When Na₂WO₄ (disodium tungstate) (space group #227) is calculated with r2SCAN, the elastic constant (C11) is 113 GPa, the elastic constant (C12) is 34.0 GPa and the elastic constant (C44) is 30.7 GPa.